Computed values

Compound; Symmetry; System; Method; Remark; Seebeck coefficient S at T = 600 K and doping concentration 1e+18 cm⁻³ [uV/K]; Seebeck coefficient S at T = 600 K and doping concentration 1e+19 cm⁻³ [uV/K]; Seebeck coefficient S at T = 600 K and doping concentration 1e+20 cm⁻³ [uV/K]; Seebeck coefficient S at T = 600 K and doping concentration 1e+21 cm⁻³ [uV/K]
Ti3O3N2; Cm; holes; r2SCAN with spin–orbit coupling; -; 776; 578; 381; 201
PtS₂ (platinum disulphide); R3̄m, #166; holes; r2SCAN with spin–orbit coupling; The undoped crystal's own electrons and holes change the coefficient by 10 μV/K or more up to 10¹⁹ per cm³ at 900 K, and the second set's often at heavier doping and lower temperature too. Those values, of which some even have their sign reversed, hang on the gap, and on giving electrons and holes the same relaxation time. r2SCAN usually makes a gap too narrow. HSE06 gives these bands a gap of 1.55 eV; 732; 537; 338; 136
C₆H₃KN₂O₄; Cc, #9; holes; HSE06 with spin–orbit coupling; The holes are so heavy that they may hop rather than move in bands, which the calculation assumes; 784; 585; 387; 185
BiSnBS₄; P2₁, #4; holes; HSE06 with spin–orbit coupling; -; 640; 442; 245; 69